Computed values

lutetium tritelluride [Cmcm]; r²SCAN+rVV10; heat of formation: -0.94 eV atom⁻¹
cubic perovskite CsCaBr3 [Pm-3m]; r²SCAN+rVV10; G: 14 GPa; elastic modulus: 35 GPa
PbTeSe3 [Pnma]; r²SCAN+rVV10; heat of formation: -0.27 eV atom⁻¹
Ag2ZnSiTe4 [I-4], interstitial hydrogen (H_i); the study of a defect in DD-RSH-CAM (with r²SCAN+rVV10's lattice and size correction); acceptor charge transition level (CTL) of the defect above EV in DD-RSH-CAM: 0.77 eV; deepest defect level from the nearest band edge (DD-RSH-CAM): 0.77 eV; interstitial H donor level below the CBM (DD-RSH-CAM): 1.18 eV; formation energy of interstitial H⁺ with the Fermi level at the valence band maximum (DD-RSH-CAM, H2 gas reference): 1.15 eV
Ba3Sn2 [P4_32_12]; r²SCAN+rVV10; G: 17 GPa; elastic modulus: 43 GPa
wurtzite zinc oxide [P6_3mc], interstitial hydrogen (H_i); a hydrogen-like model (on r²SCAN's band mass) (remark: a hydrogen-like estimate); donor energy level below the bottom of the conduction band: 0.03 eV; deepest defect level measured from the nearest band edge: 0.03 eV
YTiPt6 [P4/mmm]; r²SCAN; ρ_calc: 16.84 g/cc; energy relative to the most stable decomposition products: -3 meV per atom; E_coh: 6.34 eV atom⁻¹; DOS at EF: 0.42 per eV per atom
(1 1 0) Be32AsSe31 surface [P-43m]; r²SCAN; surface energy γ: 0.56 J/m2
ScTe [P63/mmc]; r²SCAN; heat of formation: -1.32 eV atom⁻¹
hafnium titanate [P-1], interstitial fluorine (F_i); the study of a defect (r²SCAN, against HSE06's band edges); energy of formation of the defect with the Fermi energy at the gap centre, in the growth limit that favours it: 1.72 eV; midgap interstitial formation energy E_form relative to the elemental phase: -1.07 eV
Rh8Sb23 [Pm], no spin; r²SCAN; theoretical band gap Eg: 0.00 eV
V3GaC [Cmcm]; r²SCAN; ρ_calc: 6.49 g/cc; energy relative to the most stable decomposition products: 15 meV per atom; E_coh: 5.38 eV atom⁻¹; DOS at EF: 0.54 per eV per atom
(0 0 1) YNi4Si surface [Cmmm], slab: large; BEEF-vdW, on RPBE's structures; ΔE_ads of C* (DFT, BEEF-vdW): 1.92 eV; ΔE_ads of O* (DFT, BEEF-vdW): -1.15 eV; E_ads(C) − E_ads(O) (BEEF-vdW): 3.07 eV
Ag7CuCd16Al8S32 [I-42m]; r²SCANh; magnetization M: 0.00 μB per atom
La4Pt3 [R-3c]; r²SCAN; heat of formation: -1.13 eV atom⁻¹
MgPd7Si2 [I4/mmm]; r²SCAN; theoretical band gap Eg: 0.00 eV